Calculated properties

monoclinic BiNaTl (C2/m) by r2SCAN+rVV10 => density 8.15 g/cm³, energy above competing phases 20 meV/atom, cohesive energy 2.25 eV/atom, states at Fermi level 0.12 per eV per atom
hexagonal Au2BiCd (P-6m2) by r²SCAN => magnetic moment 0.00 μB/atom
Zr4TaAl3 (I4/mcm), (301) surface by GGA-PBEsol => surface energy 2.07 J/m2
scheelite SrWO4 (I41/a), carriers: holes by HSE => hole mass in HSE06, in the lightest direction 2.80 mₑ, hole mass in HSE06, in the heaviest direction 10.12 mₑ, assured density-of-states mass of the holes in HSE06 3.12 mₑ, complexity factor of the holes in HSE06 1.0, assured complexity factor of the holes in HSE06 1.0, least vertical distance from the holes' band to the next, near its edge, in HSE06 0.03 eV